an antiparallel bilayer of GaSe-type AlSe on SnS2 sliding from AbC AccA to AbC BaaB stacking, sites lettered from the bottom, anions in capitals, strained to a common lattice by r2SCAN+rVV10 (remark: not checked against measurements) => unit-cell parameter 3.699 Å, biaxial lattice strain on SnS2 1.19 %, biaxial strain of the GaSe-type AlSe layer -1.14 %, change in the electrostatic potential step (top vacuum minus bottom vacuum) -43.9 mV, 2D ferroelectric polarization (half the magnitude of the out-of-plane dipole change per area on switching) 0.194 pC/m, interlayer binding energy (in AbC AccA stacking) 14.93 meV/Å²
Pd-substituted Al(111) (one host atom replaced in the top layer) by r2SCAN+rVV10 on rescaled rev-vdW-DF2 geometries (remark: the same calculation in rev-vdW-DF2 missed its lab check on pure metals) => E_sub (Pd replacing Al, solid Pd and Al as references) -1.49 eV, segregation energy ΔE_seg referenced to a like site 4.7 Å beneath the surface (negative values favour this site) -0.06 eV
elemental ruthenium (P6_3/mmc), freestanding 1.17-nm-thick (10-10)-oriented thin film, 10-layer slab, Ru-terminated on both sides with an as-cut outer interlayer spacing of 0.78 Å, ordered F adlayer on the top surface at 8.7 atoms/nm² by r2SCAN (remark: magnetic here, unlike the bulk, perhaps spuriously; functionals differ widely on its moments) => N(EF) per atom of the conductor 0.931 states/(eV atom)
surface reaction SiHF3_ads → SiHF2_ads + F_ads on CoSi2(110), Co/Si termination by rev-vdW-DF2 (remark: it probably has a faster way to split) => d(Si–F) at the transition state for the bond being cleaved 1.74 Å, modulus of the imaginary harmonic frequency of the transition structure on a rigid slab 73 1/cm, transition-state net Bader charge of the adsorbate -0.46 e, zero-point energy correction to the forward activation energy -0.04 eV
3C-gallium monophosphide, copper substitutional on gallium, charge 0, spin 1, about C3v symmetry, nucleus: Ga with 4 P at 2.34 to 2.37 Å, 3.9 Å from the atom with the most spin, mean of 3 alike by DD-PBE0 on HSE06 geometries (remark: sensitive to the k-mesh) => atomic spin population (Voronoi partitioning) 0.001 electrons
diamond-cubic Ge (Fd-3m), Sb on Ge's site next to a vacancy of Ge, at the measured lattice, charge 0, spin 1/2, about Cs symmetry, nucleus: Ge with 3 Ge at 2.47 Å, with the most spin by DD-PBE0 on HSE06 geometries => atomic spin population (Voronoi partitioning) 0.356 electrons
SiO2/Si(001) (model 3), O atom (bonded to 2 Si at 1.61 to 1.62 Å with an angle of 156°; 4.1 Å from the defect's centre; 0.3 Å into the amorphous SiO2 from the interface) at a Si vacancy with added 3 H (charge +1; 3.3 Å into the Si from the interface) in a stack by HSE06 ΔSCF (remark: atoms' shifts narrowly missed their lab check; one small model of the interface) => ΔEB(O 1s) referenced to the average line position inside the a-SiO2 layer without the defect -0.75 eV
H-passivated diamond(001) (2×1), reaction NH2(g) + H* → NH3(g) (abstraction by a radical) at a surface C atom, surface supercell of 1.01 nm² by r2SCAN+rVV10 => transition-state interatomic distance of the N–H bond made in the reaction 1.34 Å, TS bond length of the C–H bond that is cleaved 1.28 Å, lower bound on the imaginary vibrational wavenumber of the transition state 1266 1/cm
Al(C2H5)3 adsorbed on Br-precovered (5.7 nm⁻²) Al-terminated Al3Ta(110), A = 1.4 nm² by r2SCAN+rVV10//rev-vdW-DF2 (remark: the same calculation in rev-vdW-DF2 missed its lab check on clean surfaces; an adsorbed state may be short-lived; it may split as it lands; it binds differently on the clean surface) => change in E_ads with respect to the pristine surface (positive = less strongly bound) 0.19 eV
ZnInGaO4 (R3m), Ta on Zn's site, ordered model, charge +3, no free-carrier scattering, averaged over directions by PBEsol (partly with r2SCAN force constants) + T-matrix and Boltzmann transport (remark: the same calculation in r2SCAN missed its lab check on dopants that give free carriers; the defect's scattering is probably a little low; the real, disordered material conducts heat much less well) => concentration of defects at which the phonon thermal conductivity at 300 K falls by 50% 3.6e+20 cm^-3
disilicon dinitride oxide (Cmc2_1), defect pair of a nitrogen-on-oxygen antisite and hydrogen at an interstitial site, ground-state configuration in each charge state by HSE06 (remark: the supercell may bias an open shell's anisotropy; not checked against measurements) => hydrostatic strain-induced shift in formation energy for charge state q = +1 at ΔV/V = -1.5%, with EF at the valence band maximum -16 meV, hydrostatic strain-induced shift in formation energy for charge state q = +1 at ΔV/V = +1.5%, with EF at the valence band maximum 2 meV, strain-induced shift in formation energy under -2% in-plane biaxial strain on (001), q = +1, EF = E_VBM -91 meV, strain-induced shift in formation energy for charge state q = +1 with EF at the valence band maximum, uniaxial stress along [100], ε = -1% -14 meV
grain boundary diffusion of Hf along the Σ5 (210)[001] symmetric tilt grain boundary in fcc Rh by RPBE (remark: the same calculation in r2SCAN missed its lab check) => solute segregation energy from the preferred site in bulk rhodium (negative for binding) -0.46 eV
SiOₓ (amorphous, x = 1.75, cell formula Si40O70), reaction Si-Si + HCl → Si-Cl + H-Si of one molecule with one Si-Si bond, product, at a typical 2.38 Å Si–Si bond, attacked Si bonded to 3 O and 1 Si, leaving Si to 3 O and 1 Si at 107°, 108° and 118° to the bond by r2SCAN+rVV10 (remark: the glass is a bond-switching model) => net atomic charge on the attacked Si (Bader) 3.18 e, q_Bader(leaving Si) 3.14 e, Bader charge q of the Cl from the incoming molecule -0.76 e, Bader charge on the transferred H atom -0.67 e
adsorbed CHOH on the Al/Cu-terminated (001) facet of the η2 phase of CuAl (lattice parameters a > c > b) by rev-vdW-DF2 => net adsorbate charge (Bader partitioning of the electron density) -1.50 e, ΔΦ upon adsorption (1 adsorbate per 1.23 nm²) -0.19 eV, maximum harmonic vibrational wavenumber of the adsorbate 3537 1/cm
baddeleyite-type hafnium dioxide, defect pair of a lutetium substitutional on hafnium and a niobium substitutional on hafnium, charge +1, spin 1/2, about C1 symmetry, nucleus: O with 3 Hf at 2.03 to 2.16 Å, 2.74 Å from the atom with the most spin by PBEsol on HSE06 geometries => ¹⁷O isotropic hyperfine coupling constant -5.97 MHz, ¹⁷O anisotropic hfi parameter (A∥ − a)/2 -13.3 MHz, ¹⁷O quadrupolar coupling constant CQ -1.28 MHz, atomic spin population (Voronoi partitioning) 0.086 electrons
clean copper (100) surface, ordered monolayer of the amine C10H6F17N (R-NH2 → RNH2*, R = 1H,1H,2H,2H-perfluorodecyl), 2.25 molecules/nm², 1 per cell by rev-vdW-DF2 (remark: this kind of calculation missed its lab check; such tilts were far too large) => angle between the chain axis and the surface normal 59 degrees
the aqueous cleavage of the Si-Si bond of Si(OH)3-SiH2SiH3 (a cluster model of silicon) by HF, 3 further explicit waters, etchant at 1 mol/L, associative path by ωB97M-V/C-PCM//B3LYP-D4 (remark: this method missed its lab check) => maximum Gibbs energy rise from the reactants or any minimum to a later transition state at 25 °C 73.7 kJ mol⁻¹, log₁₀(k_TST/s⁻¹) per bond (25 °C, [etchant] = 1 M) -0.1
monoclinic zirconium oxide, defect pair of a chlorine substitutional on oxygen and a gallium substitutional on zirconium, charge -1, spin 1/2, on the O site with 3 Zr at a mean 2.09 Å, about C1 symmetry, nucleus: Ga with 5 O at 1.90 to 2.11 Å and 1 Cl at 2.34 Å, part of the defect, 4.63 Å from the atom with the most spin by PBEsol on HSE06 geometries (remark: this charge is never the stable one) => atomic spin population (Voronoi partitioning) 0.001 electrons
AlN(000-1) covered with H, reaction GeH4(g) + H* → GeH3* + H2(g) (exchange with a surface group; the molecule's Ge atom gives one of its own H atoms to the leaving group, and takes the surface's) at a surface N atom, 3/4 of top-layer atoms capped by H, 1.00 nm² supercell by r2SCAN+rVV10 => zero-point correction to the activation barrier (from an intermediate) -0.14 eV, ZPE(TS) − ZPE(separated reactants) -0.21 eV, zero-point correction to the adsorption energy of the unreacted molecule 0.03 eV, zero-point energy correction to the reaction energy (separated reactants to separated products) -0.18 eV
free-standing (101) slab of tetragonal (P42/nmc) Hf0.5Zr0.5O2 with 6 cation layers, indexed on a 3.6 × 3.6 × 5.2 Å cell, Hf and Zr in alternate planes, 1×2 cell, bare, doped with 2 La for Hf and 1 O vacancy per 90 Å² cell, dopants in the outermost cation layer at the face with the lower vacuum level before doping by r2SCAN+rVV10 (remark: not checked against measurements; the k-mesh can miss a band edge) => ionization potential, face with the higher vacuum level before doping 7.29 eV, IE at the face with the lower vacuum level in the undoped film 6.58 eV, electron affinity at the face with the higher pre-doping vacuum level 2.69 eV, EA of the face with the lower vacuum level before doping 1.98 eV, theoretical electronic band gap (counting any surface states) 4.60 eV
Pt(PF3)(ads) → Pt(ads) + PF3(ads) on Pt(111) by rev-vdW-DF2 (remark: this method missed its lab check) => activation energy from the adsorbed reactant 0.55 eV
an As vacancy near the interface of HfO2 on Ga-terminated GaAs(001), 4.7 Å into the GaAs from interface 1, the upper cation-terminated (001) face of GaAs against HfO2, at a site bonded to 4 Ga by HISS (remark: one site in one model; the same calculation in HSE06 missed its lab check) => thermodynamic charge-state transition energy (+3/+1) from the valence band top of GaAs 0.05 eV
pristine Ir(111), loss peak (mostly the Ir-H stretch of IrH bonded to 9 Ir) in the infrared difference spectrum (after less before, reacting groups only, field normal to the surface, 20 cm-1 line width) of the step C5H5* + H* → CpH (earlier: CpH dissociates at a bond to H), simulation cell of 1.0 nm² by r2SCAN+rVV10 (remark: not checked against measurements; the product may have lower forms) => magnitude of the negative IR difference peak per cell, as the intensity of one line of equal height 2.5 km/mol
reaction OH* → H* + O* on Ni-terminated δ-Ni2Si(100) (axes b < a < c) precovered with 13.4 Si per nm², A = 1.05 nm² by harmonic transition-state theory on rev-vdW-DF2 (remark: this method missed its lab check on clean surfaces' barriers; the surface itself rearranges; the barrier may be too high, as the path starts above the reactants' lowest state) => 200 °C forward rate constant, log10(k/s⁻¹) 3.5, 300 °C forward rate constant, log10(k/s⁻¹) 5.0, 400 °C forward rate constant, log10(k/s⁻¹) 6.1, 300 °C reverse rate constant per site at unit coverages, log10(k/s⁻¹) -1.3
non-crystalline Ga2O3, O atom (of those within 4 Å) whose 1s level changes most at an O vacancy (charge 0) by LAK ΔSCF on r2SCAN geometries (remark: not checked against measurements; a learned potential made the glass; some sites include a lasting rearrangement of the glass) => mean O 1s binding energy of 33 sites minus that of all O atoms in the defect-free film 0.04 eV, XPS binding-energy shift of O 1s from the oxygen average in the defect-free film (lowest value among 33 sites) -0.89 eV, O 1s chemical shift with respect to the average O 1s binding energy in the defect-free film, highest of 33 sites 0.75 eV, intersite spread in the chemical shift of the O 1s photoelectron binding energy (1σ, 33 sites) 0.51 eV, site-averaged O 1s CLS in 3-fold gallium coordination (28 sites, site BE minus mean O BE in the defect-free film) 0.07 eV
non-crystalline In–Ga–Zn oxide with [In]:[Ga]:[Zn] = 3:2:1, O atom (bonded to 1 In, 1 Ga and 1 Zn; 2.04 Å from the defect) at interstitial H (charge +1; as a hydroxyl; nearest metals Zn at 2.3 Å, Ga at 2.4 Å, In at 2.6 Å, Ga at 3.0 Å and In at 3.0 Å) by r2SCAN (remark: such values missed their lab check; a learned potential made the glass) => C_Q(¹⁷O) -4.25 MHz, η (EFG) 0.87
Si(111), with one H on each top Si atom, etch step (*Si)3Si(CH3) + HCl(g) → (*Si)2SiCl(CH3) + *SiH (HCl breaking the Si-Si back bond), 1.15 nm² cell by r2SCAN+rVV10 (remark: its k-points omit Γ, so the gap may be too wide) => highest occupied orbital energy of the initial slab on the absolute vacuum scale -4.89 eV, slab LUMO energy vs. vacuum before the reaction step -3.47 eV
O vacancy near the interface of ZrO2 on SiO2 on Si(001), 2.7 Å into amorphous SiO2 from interface 3 (second SiO2/ZrO2 interface), site bonded to 1 Si and 1 Zr by r2SCAN (remark: one site in one model; includes a wider rearrangement of the stack; the same calculation in HSE06 missed its lab check) => defect effective U parameter centered on charge state +1 0.19 eV
SiH3(NiPr2) on clean β-Si3N4(0001), coverage 0.67 per nm², reacted: split into SiC6H14N (on N and Si), H (on Si) and 2 × H (on N), 1 Si-H and 2 C-H bonds opened by rev-vdW-DF2//r2SCAN+rVV10 (remark: not checked against measurements; the surface is metastable, as it has a lower form; other products may be lower) => E_ads for reactive adsorption from the gas phase (negative if exothermic) -6.88 eV
ordered ZnSe0.25S0.75 (P-43m), nickel at an interstitial site, ordered alloy by r2SCAN => Bader charge of the Ni atom in charge state +2 0.78 e, Bader charge of the Ni atom in charge state +1 0.45 e, Bader charge of the Ni atom in charge state 0 0.15 e
substitutional Pb_Ba at the 180° domain boundary on (100) in tetragonal BaTiO3, a and b locked to those of SrTiO3, defect with q = 0 at (0, 0, 0) (non-polar parent cell, fractional), A_wall = 65 Å² per defect, flat-wall switching path by HSE06 on r2SCAN+rVV10 geometries (remark: not checked against measurements; may not be converged with the cell's length) => energy barrier for moving the defect-free domain wall over the same wall area 0.435 eV
the aqueous cleavage of the Si-O bond of Si(OH)3-OH by water (helped by NH3), 3 further explicit waters, etchant at 1 mol/L, associative path by B3LYP-D4/C-PCM (remark: this method missed its lab check) => ΔG at 25 °C from the lower to the upper of the two points defining the ωB97M-V barrier 64.3 kJ mol⁻¹